First-principles data

Mn$_{3}$Ni$_{2}$ (space group #123), 300 K
functional: r²SCAN
cubic anharmonicity of the forces at classical thermal amplitudes as a percentage of the harmonic term: 15
percent 4-phonon contribution to τ⁻¹ of heat-carrying phonons: 8
percentage contribution of tunneling to thermal conductivity: 3